First-principles data

- SnB3O6 in R3: DFT-r2SCAN (remark: with most of the surface rearranged) Wulff shape elongation 1, equilibrium crystal shape (ECS) flatness 2.14